Calculated properties

[HSE06 ΔSCF on r2SCAN+rVV10 geometries] H–Si(110) (one Si–H bond per top-layer atom), surface Si atom (bonded to 3 Si, and to O of the adsorbate; level with the adsorbate-free surface's top heavy atom) beside reacted MoO2Cl2 (turned into Cl2HMoO2 (with H from the slab, on Si)), θ = 0.80 nm⁻² (remark: its lab check passed, but had no case like this; other products may be lower): BE(Si 2p3/2) relative to E_vac of the surface prior to adsorption (single-line experimental calibration) = 104.91 eV, Si 2p3/2 CLS relative to the substrate component = 0.96 eV
[r2SCAN ΔSCF on r2SCAN+rVV10 geometries] dried a-SiO2 with strained, exposed Si atoms and 1.4 free OH groups per nm², Si atom (in H5Si2; bonded to 2 H and Si, and to O of the surface) of reacted Si2H6 (split into H5Si2 (on O) and H (on Si)), θ = 0.69 nm⁻² (remark: its lab check passed, but had no case like this; one small patch, and a learned potential made the glass; the surface is metastable, as it has a lower form; other products may be lower): BE(Si 2p3/2) relative to E_vac of the surface prior to adsorption (single-line experimental calibration) = 106.67 eV, Si 2p3/2 CLS relative to the substrate component = -2.14 eV, Si 2p3/2 CLS in the initial-state approximation, relative to the substrate peak = -1.77 eV, final-state contribution to the Si 2p3/2 core-level shift relative to the substrate peak = -0.37 eV